Formula, Space group, System, Theory, Result
RbAlGeO₄, #33, -, r²SCAN, net moment 0.00 μB/atom
Cs₄Bi₂O₅, #11, (111̄) slab, r2SCAN+rVV10, ionization energy 3.38 eV
ordered Ge₀.₁₂₅Si₀.₈₇₅O₂, #152, -, HSE06, calculated band gap 7.30 eV
Ba₂Fe₂GeO₇, #9, -, r2SCAN+U, bulk modulus 69 GPa
Mg₂HfTi₂CN₄, #160, -, r²SCAN, density 6.23 g/cm³; energy above competing phases 75 meV/atom; cohesive energy 6.02 eV/atom; states at Fermi level 0.06 per eV per atom
La12PtBi6Se5, C2/m, (132) surface, RPBE, adsorption energy of whole N2 in RPBE -0.16 eV
KB₃SeO₇, #14, (010) slab, r²SCAN, ionization energy 6.73 eV
CdB₂O₄, #82, -, HSE06, energy of formation -2.11 eV/atom
Sc₃Ti₃N₅, #14, -, r²SCAN, energy of formation -1.92 eV/atom
SrLaMgFeO₆, #11, -, HSE06, calculated least direct gap 2.36 eV
LiBa₄BiTe₃, #62, -, r2SCAN+rVV10, density 5.29 g/cm³; energy above competing phases 31 meV/atom; cohesive energy 4.00 eV/atom
Ca₂BiI, #166, -, "r2SCAN+rVV10, without spin-orbit coupling, over all directions", mean electron mass 0.41 m_e